{"formula": "SrCuP", "sg": "P6₃/mmc", "xc": "PBE", "volume [Å³/atom]": 21.1}
{"formula": "Ir₂Pd", "sg": "I4/mmm", "case": "biaxially strained by -0.8% in the (001) plane", "xc": "PBEsol", "computed band gap [eV]": 0.00}
{"formula": "NiFe", "sg": "Cm", "case": "biaxially strained by +1% in the (001) plane", "xc": "MEAM (force field)", "energy relative to the unstrained cell [meV/atom]": 1.709, "mean in-plane stress, positive in tension [GPa]": 2.353}
{"formula": "trigonal PtBi₂", "sg": "P31m", "xc": "PBE+D3(BJ)", "density of states within about 0.4 eV of the Fermi level [states/eV per atom]": 0.425}
{"formula": "ZrTiO₄", "sg": "P2₁", "xc": "r2SCAN", "formation energy [eV/atom]": -3.53, "experiment": "ZrTiO4 (Pbcn): formation enthalpy -2024.1 kJ/mol (298 K)"}
{"formula": "HgBe₃S₃Se", "sg": "P3m1", "xc": "PBE", "electron effective mass [m_e]": 0.30}
{"formula": "Mo₃Fe₃Ge₂", "sg": "Pmmm", "xc": "rSCAN", "remark": "doubtful: it includes the strain energy of another functional's geometry", "formation energy [eV/atom]": 0.06}
{"formula": "HfSnTe4", "case": "sheet", "xc": "MS2", "density of states within about 0.2 eV of the Fermi level [states/eV per atom]": 0.301}
{"formula": "Mg₂Cd₂CaZnSe₆", "sg": "Cm", "xc": "PBEsol", "hole mass (harmonic mean over directions) [m_e]": 0.458, "shear modulus (Hill average) [GPa]": 11.39, "Young's modulus (Hill average) [GPa]": 31.63, "Poisson's ratio (Hill average)": 0.389, "longitudinal speed of sound in a polycrystal [km/s]": 3.811}
{"formula": "fluorite-type PtSn₂", "xc": "WC", "computed band gap [eV]": 0.00}
{"formula": "Al₃NPSb", "sg": "Cm", "case": "uniaxially strained by +1% along [100]", "xc": "LDA", "density of states within about 0.2 eV of the Fermi level [states/eV per atom]": 0.175, "energy relative to the unstrained cell [meV/atom]": 0.855, "uniaxial stress, positive in tension [GPa]": 1.477}
{"formula": "RbGa₃", "sg": "I4̄m2", "case": "biaxially strained by +2.4% in the (100) plane", "xc": "SevenNet-0+D3(BJ) (machine-learned potential)", "volume [Å³/atom]": 25.4}
{"formula": "PbSe", "case": "freestanding sheet, strained +2.4% along both in-plane axes", "xc": "PBE", "electron affinity [eV]": 3.26}
{"formula": "InNb2AsS4", "sg": "P-3m1", "xc": "LAK", "remark": "doubtful", "density of states within about 0.2 eV of the Fermi level [states/eV per atom]": 0.350}
{"formula": "Ba₃NBi", "sg": "P6₃/mmc", "xc": "PBE", "remark": "doubtful", "computed band gap [eV]": 0.65}
{"formula": "WCrS₂Se₂", "sg": "P3m1", "case": "biaxially strained by -1% in the (0001) plane", "xc": "PBE+D3(BJ)", "volume [Å³/atom]": 17.5}